a free-standing (001) film of 5 cation layers cut from tetragonal (P42/nmc) ZrO2, indexed on a 3.6 × 3.6 × 5.2 Å cell, bare / r2SCAN+rVV10 (remark: not checked against measurements) / surface excess stress parallel to the cell edge of length 5.08 Å (positive values indicate tension): 1.94 N/m / in-plane surface stress normal to the 5.08 Å lattice vector (positive = tensile): 1.95 N/m / absolute shear surface stress along the 5.08 Å lattice vector: 0.02 N/m